Computed values

amorphous SiO2 with 4.1 OH per nm², reaction O-H* + HfCpCl3 → O-Hf(C5H5)Cl2* + HCl (HfCpCl3 = trichloro(cyclopentadienyl)hafnium) at a full inhibitor layer of (dimethylamino)trimethylsilane (bound by SiMe3(NMe2) + H* → SiC3H9* + C2H7N; 2.8 per nm²), 1.45 nm² cell, gas at 10 Pa by transition-state theory on optB88-vdW//r2SCAN+rVV10 (remark: not checked against measurements; one patch of a glass that a learned potential made; the slab has a lower form; with estimated vibrations) → log10 of the first-order rate constant for reaction of the adsorbed species, in s⁻¹, at 250 °C -8.2
reaction (Cp)* → cyclo[CCHCHCHCH]* + H* on Si-terminated ZrSi2(021) (axes c < a < b) by harmonic transition-state theory on r2SCAN+rVV10//rev-vdW-DF2 (remark: the same calculation in rev-vdW-DF2 missed its lab check on barriers) → log10 kf(200 °C) in s⁻¹ 2.5, log10 kf(300 °C) in s⁻¹ 4.4, log10 kf(400 °C) in s⁻¹ 5.7, log10 of the reverse rate constant in s⁻¹ at 300 °C, per site at unit coverages -0.3
gaseous TaHI4 by ωB97X-D3(BJ) → magnitude of the dipole moment 0.78 D
tetragonal (P42/nmc) ZrO2 with Ge on 12.5% of the cation sites, with the dopants filling adjacent cation planes in turn, normal to the polar phase's b axis, stress-free, Zr28Ge4O64 cell by r2SCAN+rVV10 (remark: not checked against measurements) → shortest lattice parameter of the pseudocubic cell 5.024 angstrom, intermediate pseudo-cubic cell parameter 5.086 angstrom, maximum pseudocubic lattice parameter 5.160 angstrom
H-saturated Si(100)-2×1 (two H per dimer, one on each Si), band of the symmetric C-H stretch of CH3 bonded to Si (3 modes per cell) at the reacting site after the step Si-H* + SiMe3(NMe2) → Si-SiMe3* + HNMe2, 1.2 nm² per periodic cell by r2SCAN+rVV10 (remark: the product may have lower forms) → average length of the stretching bonds 1.094 angstrom, bond-projected interatomic force constant in Cartesian coordinates 30.0 eV/Å²
V_O defect in amorphous In-Ga-Zn oxide, In/Ga/Zn = 2/1/1, sample-averaged by HISS + transition-state theory with r2SCAN prefactors (remark: a learned potential made the glass; not checked against measurements) → activation energy of the defect's diffusivity at charge +2, 100 to 400 °C 1.38 eV
gas-phase reaction HfEt(OMe)3 → Hf(OMe)3 + Et by a collision-limit estimate on ωB97M-V//PBE0-D3(BJ) (remark: not checked against measurements) → upper bound on log10(k∞/s⁻¹) at 200 °C -12.1, upper bound on log10(k∞/s⁻¹) at 300 °C -6.3, upper bound on log10(k∞/s⁻¹) at 400 °C -2.2
gas-phase reaction ZnHI → ZnH + I by PBE0-D3(BJ) → interatomic distance from zinc to the iodine atom of the leaving ligand in the reactant 2.408 angstrom, summed Wiberg-Mayer bond order to the departing ligand 0.49, relaxed force constant of the bond that breaks 177 N/m, total Bader charge of the departing ligand in the reactant complex -0.45 e, ΔE_elec for dissociation into unrelaxed fragments 368 kJ mol⁻¹
amorphous In-Zn mixed oxide with a molar In-to-Zn ratio of 1:3, O atom (bonded to 2 In and 2 Zn; 2.68 Å from the defect) at interstitial H (charge -1; as H on metal; nearest metals Zn at 1.6 Å, Zn at 1.8 Å, In at 2.2 Å, Zn at 2.6 Å and Zn at 3.4 Å) by r²SCAN (remark: not checked against measurements; a learned potential made the glass; usually not the lowest form at this charge; includes a lasting rearrangement of the glass; without the cell's charged background, about 0.2 eV higher per unit of positive charge; with the core hole its sign may differ) → initial-state ΔBE(O 1s) vs. the O mean in the defect-free film 0.20 eV, initial-state ΔBE(O 1s) vs. the same atom without the defect -0.03 eV
amorphous phase of In-Ga-Zn-O with 5:1:6 cation stoichiometry, O atom (of a hydroxyl; neighbours Zn at 1.90 Å (which has 4 O), In at 2.34 Å (4 O); H at 0.971 Å; 0.97 Å from the defect) at interstitial H (charge -1; as a hydroxyl; nearest metals Zn at 2.3 Å, Zn at 2.4 Å, In at 2.7 Å, In at 2.7 Å and In at 3.1 Å) by HSE06 ΔSCF on r2SCAN geometries (remark: a learned potential made the glass; metals trap two of the electrons, and in HSE06 such forms are almost never as stable as charge +1; includes a lasting rearrangement of the glass; without the cell's charged background, about 0.2 eV higher per unit of positive charge) → O 1s chemical shift in binding energy, referenced to the average of all O sites in the defect-free film 0.59 eV
gas-phase negative ion formation via e⁻ + BBrI → BI + Br⁻ by CCSD(T)//ωB97X-D3(BJ) (remark: not checked against measurements) → thermochemical onset at 0 K -0.48 eV
the reaction PO* → O* + P* on Ir(111) by harmonic transition-state theory on RPBE//rev-vdW-DF2 → log10 kf(200 °C) in s⁻¹ -5.6, log10 kf(300 °C) in s⁻¹ -2.4, log10 kf(400 °C) in s⁻¹ -0.2, log10 of the reverse rate constant in s⁻¹ at 300 °C, per site at unit coverages 3.1
beta-Si3N4, Zn(i) center by r²SCAN → Bader charge of the Zn atom in charge state +2 1.18 e, Bader charge of the Zn atom in charge state +1 0.64 e, Bader charge of the Zn atom in charge state 0 0.06 e, Bader charge of the Zn atom in charge state -2 0.07 e
amorphous In-Zn oxide (In:Zn = 1:1), O atom (of a hydroxyl; neighbours In at 2.12 Å (which has 5 O), In at 2.18 Å (5 O); H at 0.978 Å; 0.98 Å from the defect) at an O vacancy holding two H (charge +2; as one H on metal and a hydroxyl; the missing O was bonded to 3 In and 1 Zn; nearest metals Zn at 1.9 Å, In at 2.2 Å, In at 2.2 Å, In at 2.7 Å and Zn at 3.3 Å) by HSE06 on r2SCAN geometries (remark: such values missed their lab check; a learned potential made the glass; the structure isn't a minimum in HSE06; the sign means little, as η is near 1) → ¹⁷O quadrupolar coupling constant C_Q -5.59 MHz, η (EFG) 0.90
gaseous Li(NH2) by PBE0-D3(BJ) → Li-N bond length (central atom to ligand) 1.728 angstrom, q_IAO of the central Li 0.90 e, QTAIM atomic charge q(Li) at the central atom 0.91 e
a free-standing (001) film of 6 cation layers cut from polar orthorhombic (Pca21) HfO2, polar axis c, at +1.5% biaxial strain, with 1 × (OH⁻ added on the positive face and H⁺ added on the negative face) per 27 Å² cell by r2SCAN+rVV10 (remark: not checked against measurements) → surface energy γ (mean of both faces, relative to the equally strained crystal and free H2O at 0 K) 1.54 J/m², energy relative to the bulk monoclinic (P21/c) phase without strain and free H2O at 0 K 498.9 meV per cation, bulk energy difference ΔE (equally strained parent crystal minus unstrained monoclinic P21/c) 67.4 meV per cation
iron substituting for tungsten next to one hydrogen adatom in free-standing monolayer 2H-WSe2 by r2SCAN+rVV10 (remark: the same atoms are lower as another defect; not checked against measurements) → Eb for neutral defects (positive if bound) 1.62 eV
Cu2O(100) with 5.6 bridging OH per nm² (a model of copper's native oxide), reaction O-H* + MoO2Br2 → O-MoOBr2(OH)*, 1.43 nm² cell by HSE06-D3(BJ)//r2SCAN+rVV10 (remark: not checked against measurements; its electronic state is in doubt) → ΔE, separated reactants → adsorbed products, annealed surface -1.81 eV
second intermediate in the aqueous cleavage of the Si-Si bond of SiH(OH)2-SiH3 (a cluster model of silicon) by HF2⁻, 3 further explicit waters, etchant at 1 mol/L, associative path; at this point: with the bond broken and a new group on the center by ωB97M-V/SMD//B3LYP-D4 → intrinsic atomic orbital partial charge on the central silicon atom 1.72 e, leaving Si atom charge (IAO) -0.22 e, WBI(Si–F, new bond) 0.60
amorphous InGaZnO4, Ga atom (bonded to 4 O; 3.62 Å from the defect) at an O vacancy (charge 0; the missing O was bonded to 2 In and 1 Zn; nearest metals In at 1.8 Å, In at 1.8 Å, Zn at 2.9 Å, Zn at 3.4 Å and Ga at 3.6 Å) by LAK on r2SCAN geometries (remark: such values missed their lab check; a learned potential made the glass) → NQCC C_Q for Ga-71 16.0 MHz
thermal ALD of RuAl on Al-terminated RuAl(100) from [RuCl2(CO)3]2, then AlCl3, then H2, doses: 10 Pa for 2 s then 100 Pa for 10 s then 100 Pa for 10 s, with 5 s purges by a mean-field microkinetic model on optB88-vdW//rev-vdW-DF2 (worse than guessing on published processes) (remark: this model missed its lab check; growth from the precursor alone may be false; the model has no sink for the precursor's carbon, so any that stays limits growth; self-limited growth, off the film's composition) → net growth per cycle (GPC) of Al at 400 °C 0.00 atoms/nm², net growth per cycle (GPC) of Ru at 400 °C 0.41 atoms/nm²
gas-phase reaction Al(N(CH3)2)3 → Al(N(CH3)2) + CH3N(CH3)N(CH3)CH3 by optB88-vdW//PBE0-D3(BJ) (remark: not checked against measurements) → enthalpy change for the reaction at 298 K 337.6 kJ mol⁻¹
gaseous hfac, name: the neutral radical of the hexafluoroacetylacetonato ligand by ωB97M-V//ωB97X-D3(BJ) → O 2p contribution to the orbital from which the electron is removed in vertical ionisation 73 %, C 2p contribution to the orbital from which the electron is removed in vertical ionisation 14 %, F 2p contribution to the orbital from which the electron is removed in vertical ionisation 6 %, C 2s contribution to the orbital from which the electron is removed in vertical ionisation 4 %, root-mean-square (RMS) radius of the orbital from which the electron is removed in vertical ionization 1.6 angstrom
wurtzite GaN with Ca on 12.5% of the cation sites and Sn on 12.5% of the cation sites, stress-free, one quasi-random Ga36Ca6Sn6N48 cell by HSE (remark: not checked against measurements) → longitudinal bulk acoustic wave velocity along the c axis, open circuit 7.17 km s⁻¹